DFT results

Calculations on Ba6IrS2Br3 [C2/m, no. 12] with r2SCAN+rVV10 yield a net magnetic moment μ of 0.00 μ_B/atom.
Calculations on mercury chromium fluoride (HgCrF6) [P-1, no. 2] with r2SCAN+U yield a net magnetic moment μ of 0.25 μ_B/atom.
With r²SCAN, we obtain for strontium indium nitride (Sr5In2N4) [Cmce, no. 64] a net magnetic moment μ of 0.00 μ_B/atom.
Calculations on Li4Pu3TiS8 [C2/m] with r²SCAN yield a net magnetic moment μ of 1.00 μ_B/atom.
Calculations on thallium silver selenide (TlAgSe2) [P-31m, no. 162] with LAK yield a net magnetic moment μ of 0.00 μ_B/atom.
Calculations on zinc vanadium oxide (Zn2V3O8) [P1, no. 1] with r2SCAN+U yield a net magnetic moment μ of 0.00 μ_B/atom.
With r²SCAN, we obtain for Ba2Mg6RhZn [R-3m] a net magnetic moment μ of 0.00 μ_B/atom.
With r²SCAN, we obtain for CoAuZn6 intermetallic [P-1, no. 2] a net magnetic moment μ of 0.00 μ_B/atom.